crystal, symmetry, system, method, remark, ΔHf [eV per atom], experiment
hexagonal B1 In1 N2, "P-62m, no. 189", -, rev-vdW-DF2, -, -0.1, -
LaCu2, P6/mmm, -, GGA-PBE, -, -0.2, -
orthorhombic Er6 Ga1 Ni2, "Immm, no. 71", -, GGA-PBE, -, -0.4, -
monoclinic Be1 O2 Zn1, "C2/m, no. 12", -, GGA-PBEsol, -, -1.8, -
hexagonal Ag1 Au4 Sb1, "P-6m2, no. 187", -, PET-OMat-S (machine-learned potential), -, 0.0, -
Mo3Fe3Sn2, Amm2, -, AM05, doubtful: it includes the strain energy of another functional's geometry, 0.2, -
cubic Laves phase LaAl2, -, -, GGA-PBE, -, -0.5, formation enthalpy = -36 kcal/mol (298 K)
trigonal As1 Ga3 N1 P1, "P3m1, no. 156", -, GGA-PBEsol, -, -0.2, -
AuInClBr, Amm2, -, DFT-LDA, doubtful: it includes the strain energy of another functional's geometry, -0.5, -
B1 N1, -, isolated sheet, PW91, -, -1.3, -
orthorhombic Cl2 Cu2 P2 Sn1, "Fmm2, no. 42", -, PBE+D3(BJ), -, -0.2, -
monoclinic Ba2 Gd1 O6 Ru1, "C2/m, no. 12", -, PBE+U, -, -2.9, -